Calculated properties

At the HSE06 ΔSCF level, a Hf atom (bonded to 7 O at 2.02 to 2.55 Å; 1.9 Å into the amorphous HfO2 from the SiO2/HfO2 interface nearest the channel's upper face) in a stack of (001) silicon with HfO₂ over a nitrogen-containing SiO₂ interlayer (remark: atoms' shifts narrowly missed their lab check; one small model of the interface; a final state kept from drawing electrons into an empty level; the frozen core made Hf's shifts 21% too large in test molecules) shows a Hf 4f core-electron binding energy shift (ΔCEBE), with the a-HfO₂ interior average set to zero of 0.38 eV.
According to HSE06 ΔSCF, a Hf atom (bonded to 7 O at 2.04 to 2.29 Å; bonded to the added O; 3.1 Å into the amorphous HfO2 from the interface) at interstitial O (charge -2; 1.1 Å into the amorphous HfO2 from the interface) in a stack of amorphous HfO₂/amorphous SiO₂ heterostructure (remark: atoms' shifts narrowly missed their lab check; one small model of the interface; the frozen core made Hf's shifts 21% too large in test molecules) has a defect-induced shift in the Hf 4f binding energy of the same atom of -0.94 eV.